{"formula": "Hg₂Zn₄SSe₅", "sg": "Cm", "xc": "HSE06 hybrid DFT", "mean distance d_avg of the 4 nearest atoms from the Hg site [Å]": 2.619}
{"formula": "Cd₃Hg₃TeS₃Se₂", "sg": "Cm", "xc": "r2SCAN meta-GGA", "mean distance d_avg of the 4 nearest atoms from the Hg site [Å]": 2.669}
{"formula": "HgZn₄S₂Te₃", "sg": "Cm", "xc": "HSE06 hybrid DFT", "mean distance d_avg of the 4 nearest atoms from the Hg site [Å]": 2.703}
{"formula": "Hg₆S₄SeTe", "sg": "Cm", "xc": "r2SCAN meta-GGA", "mean distance d_avg of the 4 nearest atoms from the Hg site [Å]": 2.636}
{"formula": "Mg₄Hg₄TeSSe₆", "sg": "Cm", "xc": "DFT (PBEsol)", "mean distance d_avg of the 4 nearest atoms from the Hg site [Å]": 2.657}
{"formula": "CrHgTe4", "sg": "P2/m", "xc": "DFT (PBEsol)", "mean distance d_avg of the 4 nearest atoms from the Hg site [Å]": 2.875}